DFT results

r2SCAN gives Cu4NiAgAl6 [I4/mmm] a ρ of 6.090 g cm⁻³, an average nearest-neighbor distance ⟨dNN⟩ of 2.565 angstrom, a lattice parameter along the a axis of 4.298 angstrom, a c lattice constant of 17.20 angstrom, an average nearest-neighbor distance around Ni (CN = 8) of 2.614 angstrom and an average nearest-neighbor distance around Ag (CN = 8) of 2.614 angstrom.
r2SCAN predicts that ordered In3Te2Se1.5S0.5 [P1] has a ρ of 6.199 g cm⁻³, an average nearest-neighbor distance ⟨dNN⟩ of 2.785 angstrom, a lattice parameter along the a axis of 7.054 angstrom, a lattice constant b of 8.208 angstrom, a c lattice constant of 8.252 angstrom and an average nearest-neighbor distance around S (CN = 5) of 2.813 angstrom.
r2SCAN predicts that ordered Ta0.5Nb0.5Cr2 [I-4m2] has a ρ of 9.781 g cm⁻³, an average nearest-neighbor distance ⟨dNN⟩ of 2.575 angstrom, an average nearest-neighbor distance around Ta (CN = 16) of 2.889 angstrom and an average nearest-neighbor distance around Nb (CN = 16) of 2.889 angstrom.
r2SCAN gives In3LaMgSr3 [R3m] a ρ of 4.826 g cm⁻³, an average nearest-neighbor distance ⟨dNN⟩ of 3.468 angstrom, a lattice parameter along the a axis of 5.714 angstrom, a c lattice constant of 28.13 angstrom, an average nearest-neighbor distance around La (CN = 8) of 3.507 angstrom and an average nearest-neighbor distance around Sr (CN = 8) of 3.505 angstrom.
r2SCAN gives Ge2PbSe3 [Cmcm] a ρ of 6.519 g cm⁻³, an average nearest-neighbor distance ⟨dNN⟩ of 2.808 angstrom, a lattice parameter along the a axis of 12.00 angstrom, a lattice constant b of 6.922 angstrom, a c lattice constant of 7.228 angstrom and an average nearest-neighbor distance around Pb (CN = 6) of 3.048 angstrom.
r2SCAN gives La3ScCo4Ge2Si2 [I4mm] a ρ of 6.365 g cm⁻³, an average nearest-neighbor distance ⟨dNN⟩ of 2.524 angstrom, a lattice parameter along the a axis of 5.542 angstrom, a c lattice constant of 15.27 angstrom, an average nearest-neighbor distance around La (CN = 8) of 3.086 angstrom and an average nearest-neighbor distance around Sc (CN = 8) of 2.761 angstrom.
HSE06 predicts that ordered CdSiSb0.5As1.5 [C2] has a ρ of 5.130 g cm⁻³, an average nearest-neighbor distance ⟨dNN⟩ of 2.460 angstrom, a lattice parameter along the a axis of 12.62 angstrom, a lattice constant b of 5.990 angstrom, a c lattice constant of 6.058 angstrom and an angle between the a and c axes of the conventional cell of 117.5 °.
rev-vdW-DF2 predicts that ordered Ge2BiTa0.5Nb0.5O6 [P1] (remark: doubtful: the cells may differ in a second way, such as a distortion that only some of them made, so their differences needn't come from the stated change) has a ρ of 5.882 g cm⁻³.
HSE06 predicts that ordered MgTe0.75S0.25 [Cm] has a ρ of 3.481 g cm⁻³, an average nearest-neighbor distance ⟨dNN⟩ of 2.627 angstrom, a lattice parameter along the a axis of 16.29 angstrom, a lattice constant b of 4.436 angstrom, a c lattice constant of 7.662 angstrom and an angle between the a and c axes of the conventional cell of 118.0 °.
HSE06 predicts that ordered MgS0.5Te0.5 [I-42d] has a ρ of 3.136 g cm⁻³, an average nearest-neighbor distance ⟨dNN⟩ of 2.549 angstrom, a lattice parameter along the a axis of 6.068 angstrom, a c lattice constant of 11.98 angstrom and an average nearest-neighbor distance around S (CN = 4) of 2.473 angstrom.
r2SCAN gives La3YSb3Bi [Immm] a ρ of 6.516 g cm⁻³, an average nearest-neighbor distance ⟨dNN⟩ of 3.213 angstrom, a lattice parameter along the a axis of 6.505 angstrom, a lattice constant b of 6.510 angstrom, a c lattice constant of 12.99 angstrom and an average nearest-neighbor distance around La (CN = 6) of 3.261 angstrom.
r2SCAN gives Al3Ca2Ge2PdSr [Amm2] a ρ of 4.336 g cm⁻³, an average nearest-neighbor distance ⟨dNN⟩ of 2.798 angstrom, a lattice parameter along the a axis of 4.448 angstrom, a lattice constant b of 12.28 angstrom, a c lattice constant of 7.018 angstrom and an average nearest-neighbor distance around Ca (CN = 15) of 3.327 angstrom.
r2SCAN predicts that ordered FeSi0.5Ge3.5As1.5P2.5 [P1] has a ρ of 5.303 g cm⁻³, an average nearest-neighbor distance ⟨dNN⟩ of 2.332 angstrom, a lattice parameter along the a axis of 6.270 angstrom, a lattice constant b of 6.483 angstrom, a c lattice constant of 8.842 angstrom and an average nearest-neighbor distance around Si (CN = 4) of 2.365 angstrom.
r2SCAN gives FeNb5 [C2/m] a ρ of 8.499 g cm⁻³, an average nearest-neighbor distance ⟨dNN⟩ of 2.758 angstrom, a lattice parameter along the a axis of 10.29 angstrom, a lattice constant b of 3.267 angstrom, a c lattice constant of 6.376 angstrom and an angle between the a and c axes of the conventional cell of 108.5 °.
r2SCAN gives Ge3Hf3TiZr2 [Amm2] a ρ of 9.491 g cm⁻³, an average nearest-neighbor distance ⟨dNN⟩ of 2.722 angstrom, a lattice parameter along the a axis of 3.734 angstrom, a lattice constant b of 12.68 angstrom, a c lattice constant of 7.272 angstrom and an average nearest-neighbor distance around Ti (CN = 4) of 2.630 angstrom.
PBEsol gives CoCuFeSn2 [Pmma] a ρ of 9.182 g cm⁻³, an average nearest-neighbor distance ⟨dNN⟩ of 2.539 angstrom, a lattice parameter along the a axis of 5.167 angstrom, a lattice constant b of 4.059 angstrom, a c lattice constant of 7.169 angstrom and an average nearest-neighbor distance around Sn (CN = 6) of 2.583 angstrom.